Calculated properties

DFT (r2SCAN) predicts that Hf3ZrGe2 [Fmm2] has a bulk modulus B of 138 GPa.

DFT (r2SCAN) gives La2Pt4AuP3 [P-4m2] a N(E_F) including spin-orbit coupling of 0.49 per eV per atom.

DFT (r2SCAN) gives Zn₂FeZr₃ [Cmmm, No. 65] a Zr 4d partial density of states at the Fermi level per eV per Zr atom of 0.77, a Fe 3d partial density of states at the Fermi level per eV per Fe atom of 0.38 and a Zn 3d partial density of states at the Fermi level per eV per Zn atom of 0.015.

DFT (r2SCAN) gives Ca2ZnSn [P21/m] a distance between the nearest zinc and tin atoms of 2.86 Å and a distance between the nearest calcium and zinc atoms of 3.15 Å.

r²SCAN+U predicts that CrV2O6 [P42/mnm] has a V_zz(Cr) of 1.72 ×10²¹ V/m², a Cr-site field-gradient asymmetry parameter of 0.29, a Cr quadrupolar coupling magnitude of 6.24 MHz, a highest Cr NQR frequency of 3.16 MHz, a V_zz(V) of 3.81 ×10²¹ V/m² and a V-site field-gradient asymmetry parameter of 0.47.

r²SCAN+rVV10 shifted to the HSE06 gap gives PuCl₆ [R3̄, No. 148] a real part of the refractive index at 589 nm with the electric field perpendicular to c of 2.97 and a RI at 589 nm (along c) of 2.91.

DFT (r2SCAN) predicts that AuNi₄La₂Ge₃ [P4̄m2, No. 115] has a DOS(E_F) of 0.71 per eV per atom.

r²SCAN+rVV10 predicts that LaSe₃ [Cmcm, No. 63] has a lanthanum 5d occupation number per atom of 2.0, a lanthanum 4f occupation number per atom of 0.2, a La 4f-band center vs. E_F (occupied states) of -1.52 eV, a selenium 4p occupation number per atom of 4.3 and a Se 4p-band center vs. E_F (occupied states) of -2.44 eV.

DFT (r2SCAN) gives NpTlO₃ [P4/mbm, No. 127] a size of the spin moment per neptunium atom with spin-orbit interaction included of 1.58 μ_B and a net spin magnetic moment including spin–orbit interaction of 1.86 μB per formula unit.

r²SCAN+rVV10 gives UCa₂Tl₃Se₆ [C2/m, No. 12] an electron effective mass m_e* at 15° from c of 4.7 m_0, a b-axis electron effective mass of 5.3 m_0 and a m_e* (15° from a*) of 7.5 m_0.

hybrid DFT (HSE06) gives YbRbFr₂F₆ [Fm3̄m, No. 225] a computed energy band gap of 6.78 eV.

r²SCAN shifted to the HSE06 gap gives ZnTa₂P₆O₂₁ [P2₁/c, No. 14] a direct absorption onset at α = 1 μm⁻¹ of 5.24 eV, a computed excess of the optical onset over the energy gap of 0.04 eV, a direct absorption onset at α = 10 μm⁻¹ of 5.62 eV, an α at 589 nm (direct transitions only) of 0.00 per μm and a maximum theoretical PV efficiency for a 0.5-micrometer-thick absorber (direct absorption only) of 0.0 %.

DFT (r2SCAN) gives Rh₅MgCa₂B₂ [P4/mbm, No. 127] an imaginary part of the dielectric constant due to interband transitions at 3 eV of 8.3 and an imaginary part of the dielectric constant due to interband transitions at 5 eV of 6.5.

r²SCAN+rVV10 gives Bi₂Ba [Cmcm, No. 63] a mass per unit volume of 8.37 g/cm3.

r²SCAN+rVV10 shifted to the HSE06 gap gives InCsSe₂ [C2/c, No. 15] a refractive index at 589 nm normal to the ab plane of 2.32, a refractive index along the b axis at 589 nm of 2.35 and a refractive index n along [100] at λ = 589 nm of 2.35.

r²SCAN+U shifted to the HSE06 gap gives V₂Ca₃Si₃O₁₂ [P1̄, No. 2] a static refractive index n(0) of 1.80, a clamped-ion dielectric permittivity ε(∞) of 3.25, a refractive index n (λ = 589 nm) of 1.83, an Abbe value of 38, a direct absorption onset at α = 1 μm⁻¹ of 3.21 eV and a computed excess of the optical onset over the energy gap of 0.20 eV.

DFT (r2SCAN) gives NbIr₃Ba₄O₁₂ [R3̄m, No. 166] a Bader volume averaged over Ba sites of 21.8 Å3, a Bader volume averaged over Ir sites of 11.9 Å3, a Bader volume averaged over Nb sites of 9.0 Å3 and a Bader volume averaged over O sites of 12.0 Å3.

DFT (r2SCAN) predicts that AuCaAs [P6₃/mmc, No. 194] has a N(E_F) including spin-orbit coupling of 0.03 per eV per atom.

DFT (r2SCAN) predicts that GaZn₃Pt₄Sr₂ [P4̄m2, No. 115] (remark: metallic, and in good metals electrons carry most of the heat) has a Pugh's ratio B/G of 3.80, a longitudinal sound velocity v_L of 3.63 km/s, a S-wave velocity V_S of 1.60 km/s, an average sound speed v_avg of 1.81 km/s, a Debye temperature of 200 K and a κ_min of 0.53 W/m-K.

DFT (r2SCAN) gives AlGa₃Pd₄Sr₂ [P4̄m2, No. 115] a spectral width of the hyperbolic regime of 0.00 eV and a mean interband ε″ (800–2500 nm) of 43.

r²SCAN+rVV10 gives SrSn2Se4 [Cmcm] a tin 5s occupation number per atom of 1.6, a Sn 5s-band center vs. E_F (occupied states) of -6.88 eV, a tin 5p occupation number per atom of 1.9, a selenium 4p occupation number per atom of 4.7 and a Se 4p-band center vs. E_F (occupied states) of -2.91 eV.

DFT (r2SCAN) predicts that Ga₃Mg₂Sc [P4/mmm, No. 123] has a Drude plasma energy ħΩ_p of 6.07 eV, a root-mean-square Fermi velocity of 8.58 ×10⁵ m/s, a resistivity–mean free path product (ρλ) of 12.2 ×10⁻¹⁶ Ω m², a ħω_p,min of 5.59 eV, an ω_p,max of 6.29 eV and a ρλ product along the best axis of 11.2 ×10⁻¹⁶ Ω m².

DFT (r2SCAN) predicts that Pd₅Si [Cm, No. 8] has a DOS(E_F) of 0.51 per eV per atom.

DFT (r2SCAN) predicts that Pt₂Y₆Se₃S [C2/m, No. 12] has a sulfur 3p occupation number per atom of 4.7 and a S 3p-band center vs. E_F (occupied states) of -4.86 eV.